Calculated properties

Formula, System, Theory, Remark, A_iso(¹³⁹La) [MHz], ¹³⁹La dipolar hyperfine term A_dip (A∥ = A_iso + 2A_dip) [MHz]
hexagonal lanthana, "Zn_La center, charge 0, spin 1/2, about Cs symmetry, nucleus: La with 7 O at 2.34 to 2.80 Å, 2.8 Å from the atom with the most spin, mean of 2 alike", DD-PBE0 on HSE06 geometries, "a lower, rearranged state exists; the isotropic part lacks core polarization", -10.5, -1.02